First-principles data

Mg2CdZnS4 (I-42m) | DFT (PBEsol) | harmonic mean of the directional hole effective masses: 0.484 m_0 | G_H: 20.91 GPa | Young's modulus (Voigt–Reuss–Hill average): 56.49 GPa | second-order elastic constant C11: 80.19 GPa | second-order elastic constant C12: 56.11 GPa
AuAlO2 (Pna21) | DFT (PBEsol) | harmonic mean of the directional hole effective masses: 0.909 m_0 | G_H: 31.29 GPa | Young's modulus (Voigt–Reuss–Hill average): 78.08 GPa | VRH Poisson's ratio: 0.247 | longitudinal acoustic velocity (polycrystalline average): 3.678 km s⁻¹
Cd2Mg2SSe3 (Amm2) | r2SCAN meta-GGA | harmonic mean of the directional hole effective masses: 0.451 m_0
ZrSiC2 (P3m1) | DFT-LDA | harmonic mean of the directional hole effective masses: 0.371 m_0
Sc6GaN7 (Immm) | r2SCAN meta-GGA | harmonic mean of the directional hole effective masses: 0.406 m_0
Li2ZnI4 (Cmmm) | DFT (PBEsol) | harmonic mean of the directional hole effective masses: 0.661 m_0 | G_H: 12.11 GPa | Young's modulus (Voigt–Reuss–Hill average): 29.93 GPa | VRH Poisson's ratio: 0.236 | longitudinal acoustic velocity (polycrystalline average): 2.676 km s⁻¹
Zn2GeSiN4 (I-4) | DFT (PBEsol) (remark: doubtful) | harmonic mean of the directional hole effective masses: 0.684 m_0
Rb2Sc2F4BrCl3 (I4mm) | r2SCAN meta-GGA (remark: doubtful) | harmonic mean of the directional hole effective masses: 2.065 m_0